First-principles data

Task: estimate the rev-vdW-DF2 result for the reaction ring-C6* → chain-C6* on Ru/Si-terminated CsCl-type RuSi(110) (chain-C6: a chain of bare carbon atoms, ring-C6: a ring of bare carbon atoms) (remark: not checked against measurements; the surface itself rearranges).
Answer: energy of reaction with all species adsorbed separately 0.13 eV

Task: estimate the rev-vdW-DF2 result for the reaction Mo((CH3)3CN)2(N(CH3)2)2(g) + 8 CH3OH(g) → Mo(s) + 2 HN(CH3)2(g) + 8 HCHO(g) + N2(g) + 8 CH4(g) (remark: this method missed its lab check, putting depositions too far uphill).
Answer: electronic energy of reaction 4.26 eV, Gibbs free energy of reaction at 200 °C and 1 bar partial pressure of each gas -3.69 eV, Gibbs free energy of reaction at 300 °C and 1 bar partial pressure of each gas -5.08 eV and Gibbs free energy of reaction at 400 °C and 1 bar partial pressure of each gas -6.45 eV

Q: What does rev-vdW-DF2 give for the reaction Mo(N(CH3)2)4(NH2)* → Mo(N(CH3)2)4(NH)* + H* on Mo/N-terminated β-Mo2N(001)?
A: The nitrogen-hydrogen distance in the activated complex (bond being broken) is 1.39 Å, the magnitude of the imaginary frequency at the transition state in the rigid-slab approximation is 1281 cm^-1, the total net Bader charge of the adsorbed species in the TS geometry is -1.20 e and the ZPE difference between transition state and initial state is -0.18 eV.

Q: What does HSE06 on r²SCAN+rVV10 geometries give for a freestanding (112)-oriented tetragonal HfO2 (P42/nmc) thin film with a thickness of 3 cation layers (indexed on a 3.6 × 3.6 × 5.2 Å cell, bare, held to its symmetry) (remark: not checked against measurements; keeps its phase only while its symmetry is held; the k-mesh can miss a band edge)?
A: The electron affinity measured from the bulk E_C to the mean of the two surface vacuum levels is 1.06 eV.

Task: estimate the DFT-PBEsol result for Y on Pt's site in Pt (Fm-3m) (remark: this method missed its lab check).
Answer: formation energy change ΔE_form for a -1.5% hydrostatic change in cell volume 190 meV, formation energy change ΔE_form for a +1.5% hydrostatic change in cell volume -188 meV, formation energy relative to the unstrained crystal at -2% biaxial strain in the (111) plane 248 meV, formation energy relative to the unstrained crystal at +2% biaxial strain in the (111) plane -145 meV, change in defect formation energy at -1% strain under uniaxial stress along [100] 22 meV and change in defect formation energy at +1% strain under uniaxial stress along [100] -22 meV

Task: estimate the HSE06 on r²SCAN geometries result for an O atom (bonded to 4 Zn; 3.21 Å from the defect) (the higher in coupling of 2 such) at an O vacancy (charge 0; the missing O was bonded to 4 Zn; nearest metals Zn at 1.7 Å, Zn at 1.9 Å, Zn at 2.1 Å, Zn at 2.8 Å and Zn at 2.9 Å) in a-In-Zn-O (cation ratio In:Zn = 1:5) (remark: such values missed their lab check; a learned potential made the glass; it may ionize in a larger cell).
Answer: ¹⁷O C_Q 1.65 MHz

Q: What does HSE06-D3(BJ)//r²SCAN+rVV10 give for 1,3-dimethylimidazol-2-ylidene adsorbed on methylated amorphous SiO2 (a model of SiOCH), with 2.8 Si-CH3 and 1.4 OH per nm² (1.45 nm² cell) (remark: not checked against measurements; one patch of a glass that a learned potential made; the slab may have a lower form)?
A: The adsorption energy of the intact molecule, negative when bound is -1.31 eV.

Task: estimate the r²SCAN+rVV10 on rescaled rev-vdW-DF2 geometries result for Ti in place of one Si atom 0.5 Å below the Si/Ti-terminated C54-TiSi2(131) surface (axes a < b < c) (remark: the same calculation in rev-vdW-DF2 missed its lab check on pure metals).
Answer: substitutional formation energy E_form (Ti supplied by solid titanium, Si removed to solid silicon) -0.18 eV and segregation energy relative to the equivalent site 4.6 Å below the surface (negative if this site is favored) -1.02 eV